DFT results

rev-vdW-DF2 predicts that Ir(C$_{2}$H$_{4}$)$_{2}$(C5H7O2) on NH-precovered Ir(111) (5.6 NH per nm²) (1.61 nm² cell, acac: acetylacetonate) (remark: the layer has a lower arrangement that the search missed; the search may have missed a lower arrangement of the layer) has a net Bader charge on the adsorbate of -0.35 e, a work function change on adsorption of -0.16 eV and a highest harmonic wavenumber of the adsorbate of 3145 cm-1.